Computed values

[r2SCAN meta-GGA] Zr3Cu4Ge6 (I4/mmm): ωp = 3.56 eV, rms Fermi velocity ⟨v_F²⟩^(1/2) = 5.90 ×10⁵ m/s, ρλ = 23.8 ×10⁻¹⁶ Ω m², ħω_p,min = 2.37 eV, ħω_p (max) = 4.03 eV, resistivity × MFP along the best axis = 19.1 ×10⁻¹⁶ Ω m²
[r2SCAN meta-GGA] TaScB4 (P6/mmm): ωp = 4.57 eV, rms Fermi velocity ⟨v_F²⟩^(1/2) = 7.70 ×10⁵ m/s, ρλ = 19.0 ×10⁻¹⁶ Ω m², ħω_p,min = 3.76 eV, ħω_p (max) = 4.92 eV, resistivity × MFP along the best axis = 16.1 ×10⁻¹⁶ Ω m²
[r2SCAN meta-GGA] ZnNi4Fe (C2/m): ωp = 5.67 eV, rms Fermi velocity ⟨v_F²⟩^(1/2) = 3.89 ×10⁵ m/s, ρλ = 8.01 ×10⁻¹⁶ Ω m², ħω_p,min = 5.28 eV, ħω_p (max) = 6.25 eV, resistivity × MFP along the best axis = 5.71 ×10⁻¹⁶ Ω m²
[r2SCAN meta-GGA] ScMg2In4 (Cmmm): ωp = 4.73 eV, rms Fermi velocity ⟨v_F²⟩^(1/2) = 7.30 ×10⁵ m/s, ρλ = 17.0 ×10⁻¹⁶ Ω m², ħω_p,min = 4.20 eV, ħω_p (max) = 5.05 eV, resistivity × MFP along the best axis = 14.8 ×10⁻¹⁶ Ω m²